- [CrF2(H2O)4]⁺ in aqueous solution, octahedrally coordinated, quartet spin state: ωB97M-V/SMD//B3LYP-D4 with no outer waters intrinsic atomic orbital charge on Cr 1.62 e, mean intrinsic atomic orbital charge per F ligand -0.68 e, mean intrinsic atomic orbital charge per water ligand 0.19 e, intrinsic atomic orbital charge on the most positive H 0.445 e, spin population on Cr 2.86
- [Cr(NH3)2(OH)(H2O)3]2+ (solvent: water), octahedrally coordinated, quartet spin state: ωB97M-V/SMD//B3LYP-D4 with no outer waters intrinsic atomic orbital charge on Cr 1.51 e, mean intrinsic atomic orbital charge per ammonia ligand 0.27 e, mean intrinsic atomic orbital charge per water ligand 0.17 e, intrinsic atomic orbital charge on the hydroxide ligand -0.55 e, intrinsic atomic orbital charge on the most positive H 0.445 e, spin population on Cr 2.96
- [Cr(NH3)5(H2O)]³⁺(aq), octahedrally coordinated, quartet spin state: ωB97M-V/SMD//B3LYP-D4 with no outer waters intrinsic atomic orbital charge on Cr 1.50 e, mean intrinsic atomic orbital charge per ammonia ligand 0.26 e, intrinsic atomic orbital charge on the water ligand 0.19 e, intrinsic atomic orbital charge on the most positive H 0.449 e, spin population on Cr 3.09
- aqueous [Cr(C3H4N2)(H2O)5]³⁺, octahedral, quartet, ligand bound by 1 ring N, protonated at ring N; ligand, in any protonation state: pyrazole: ωB97M-V/SMD//B3LYP-D4 with no outer waters intrinsic atomic orbital charge on Cr 1.59 e, intrinsic atomic orbital charge on the pyrazole ligand 0.31 e, mean intrinsic atomic orbital charge per water ligand 0.22 e, intrinsic atomic orbital charge on the most positive H 0.458 e, spin population on Cr 2.95
- [Cr(C6H5N3)(H2O)5]³⁺(aq), octahedral, quartet, ligand bound by 1 ring N, protonated at ring N; ligand, in any protonation state: benzotriazole: ωB97M-V/SMD//B3LYP-D4 with no outer waters intrinsic atomic orbital charge on Cr 1.59 e, intrinsic atomic orbital charge on the benzotriazole ligand 0.31 e, mean intrinsic atomic orbital charge per water ligand 0.22 e, intrinsic atomic orbital charge on the most positive H 0.458 e, spin population on Cr 2.96
- aqueous [Cr(C2H3O2)(H2O)5]²⁺, octahedral, quartet, ligand bound by 1 carboxyl O; ligand, in any protonation state: acetate: ωB97M-V/SMD//B3LYP-D4 with no outer waters intrinsic atomic orbital charge on Cr 1.59 e, intrinsic atomic orbital charge on the acetate ligand -0.53 e, mean intrinsic atomic orbital charge per water ligand 0.19 e, intrinsic atomic orbital charge on the most positive H 0.452 e, spin population on Cr 2.94
- aqueous [Cr(C2H7NO)(H2O)5]³⁺, octahedral, quartet, ligand bound by 1 alcohol O, protonated at amine N; ligand, in any protonation state: ethanolamine: ωB97M-V/SMD//B3LYP-D4 with no outer waters intrinsic atomic orbital charge on Cr 1.56 e, intrinsic atomic orbital charge on the ethanolamine ligand 0.48 e, mean intrinsic atomic orbital charge per water ligand 0.19 e, intrinsic atomic orbital charge on the most positive H 0.449 e, spin population on Cr 2.89
- [Cr(H2O)6]2+ (solvent: water), spin quintet, in an octahedral ligand field: ωB97M-V/SMD//B3LYP-D4 with no outer waters intrinsic atomic orbital charge on Cr 1.30 e, mean intrinsic atomic orbital charge per water ligand 0.12 e, intrinsic atomic orbital charge on the most positive H 0.441 e, spin population on Cr 3.88
- uncharged aqueous species [Cr(C6H5O7)(H2O)3], octahedral, quartet, ligand bound by 1 alcohol O and 2 carboxyl O, protonated at carboxyl O; ligand, in any protonation state: citrate: ωB97M-V/SMD//B3LYP-D4 with no outer waters intrinsic atomic orbital charge on Cr 1.50 e, intrinsic atomic orbital charge on the citrate ligand -2.01 e, mean intrinsic atomic orbital charge per water ligand 0.17 e, intrinsic atomic orbital charge on the most positive H 0.444 e, spin population on Cr 2.92
- uncharged aqueous species [CrF5(OH)], octahedral, spin multiplicity 1: ωB97M-V/SMD//B3LYP-D4 with no outer waters intrinsic atomic orbital charge on Cr 1.76 e, mean intrinsic atomic orbital charge per F ligand -0.39 e, intrinsic atomic orbital charge on the hydroxide ligand 0.17 e, intrinsic atomic orbital charge on the most positive H 0.500 e